ordered In0.5Ga0.5BN2 in I-42m, No. 121 / r2SCAN / elastic modulus C13 168.3 GPa / elastic modulus C33 461.5 GPa / elastic modulus C44 156.6 GPa / Poisson's ratio (Hill) 0.254 / calculated Vickers hardness (empirical relation) 21.55 GPa / longitudinal sound speed in the polycrystalline material 8.571 km/s
Mg2AsBiO6 in R3, No. 146, in the unit cell of Mg2ScBiO6 / r2SCAN / elastic modulus C13 81.89 GPa / elastic modulus C33 204.5 GPa / elastic modulus C44 63.09 GPa / Poisson's ratio (Hill) 0.289 / longitudinal sound speed in the polycrystalline material 6.055 km/s / transverse acoustic velocity vT in polycrystalline form 3.300 km/s